Calculated properties

At the MVS level, SnGeO3 in R-3 shows an onset of strong absorption (10 per μm) of 3.610 eV, a reflectance at 589 nm of 12.68 %, a refractive index at 589 nm of 2.106, an extinction coefficient at 589 nm of 0.000, a refractive index at 193 nm of 1.765 and an extinction coefficient at 193 nm of 0.742.

According to DFT-LDA, a (11-20)-oriented surface of CaHSBr in P6₃mc, hexagonal (8.7 Å film) (remark: doubtful: it includes the strain energy of another functional's geometry) has a surface energy of 0.36 J/m².

According to DFT (PBEsol), Ru(Mo)[0] (next to 2 C and 1 N) in Ru₂Mo₂CN in Pm, monoclinic (36-atom cell) (remark: doubtful: it relaxed to a cell whose proportions differ from the given one's by over 8%) has a density of states within about 0.4 eV of the Fermi level of 0.641 states/eV per atom.

At the PBEsol+DMFT level, Cu(Co) in Heusler AlCo₂Nb in Fm-3m, cubic (6.25% Cu) shows a largest lasting moment of a d shell in the paramagnet of 0.639 μB and a largest instantaneous moment of a d shell of 1.715 μB.

At the DFT (PBEsol) level, V(Sn)[0] in SnIr₂U₂ in P4/mbm, tetragonal (30-atom cell) (remark: doubtful) shows a net spin moment of the cell of 9.131 μB.

At the HSE06 hybrid DFT level, Ag(Au) (12-fold site) in AlAu₅Mg in P4/mmm, tetragonal (1 in 20) shows a density of states within about 0.4 eV of the Fermi level of 0.248 states/eV per atom.

According to HSE06 hybrid DFT, a neutral Ge vacancy (9-fold site) in Hf2TiNi4Ge4 in Immm (33-atom cell) has a density of states within about 0.4 eV of the Fermi level of 0.263 states/eV per atom.

According to HSE06 hybrid DFT, the (010) surface of Sc2IrCoGa4 in Amm2 (6.1 Å film) (remark: doubtful: it includes the strain energy of another functional's geometry) has a surface energy of 1.73 J/m².

At the r2SCAN+SOC level, a (10-10)-oriented surface of AlIrLu in P-62m, hexagonal (6.0 Å film) shows a work function of 3.56 eV.

At the r2SCAN meta-GGA level, a (11-20)-oriented surface of BeSrAsH in P3m1, trigonal (9.9 Å film) shows a theoretical smallest direct gap of 2.027 eV.

At the r2SCAN meta-GGA level, the (11-20) surface of Hf4AlC2Te in P-6m2 (5.0 Å film) shows a work function of 3.76 eV.

At the r2SCAN meta-GGA level, a (11-20)-oriented surface of IrLiCs₂Br₆ in P-3m1, trigonal (11.2 Å film) shows an ionization energy of 5.41 eV.

According to r2SCAN meta-GGA, In(Al) (next to 6 Al, 6 Ni and 2 Pt) in Al₃Ni₂Pt in Pmmm, orthorhombic (1 in 12) has a density of states within about 0.4 eV of the Fermi level of 0.397 states/eV per atom.

According to PET-OMat-S+D3(BJ) (machine-learned potential), Ti(Cu) in chalcopyrite AlCuSe₂ (1 in 10) has a substitution energy of 0.92 eV.

According to HSE06 hybrid DFT, Hf(Y) in Lu₂Y₂La₂O₉ in P-3m1, trigonal (1 in 6) has a theoretical gap between filled and empty levels of 1.187 eV and a largest spin moment on one atom of 0.051 μB.

At the DFT (PBEsol) level, V2HfMoO8 in Cmm2 shows a volume of 10.7 Å³ per atom.

According to EAM (force field), a (110)-oriented surface of Al₅Ni in P4/mmm, tetragonal (3.9 Å film) has a surface energy of 1.23 J/m².

At the DFT (PBEsol) level, the (110) surface of MoPt in Pmma (5.8 Å film) shows a density of states within about 0.2 eV of the Fermi level of 1.250 states/eV per atom.

According to WC, the (001) surface of HfZr2Ti2N5 in Immm (15.6 Å film) (remark: doubtful: it includes the strain energy of another functional's geometry) has a surface energy of 3.06 J/m².

At the DFT (PBEsol) level, Ni(Co) in Pd₂Pt₉Co in P4/mmm, tetragonal (1 in 4) (remark: not the ground state; doubtful) shows a net spin moment of the cell of 13.27 μB.

At the r2SCAN meta-GGA level, Seᵢ[0] in La₃Se₂S in P-3m1, trigonal (24-atom cell, from the pure elements) shows a formation energy of 0.21 eV.

According to MACE-MPA-0 (machine-learned potential), CoGa2Al6 in Immm has a formation energy of -0.16 eV per atom.

At the HSE06 hybrid DFT level, Zn(La)[0] (next to 4 Si and 3 Zn) in ZnLa₂Si in P2₁/m, monoclinic (32-atom cell, from the pure elements) (remark: doubtful: it includes the strain energy of another functional's geometry) shows a formation energy of 2.04 eV.

At the DFT (PBEsol) level, Ni₄NbTi₃ in I4mm, tetragonal shows a theoretical band gap of 0.00 eV.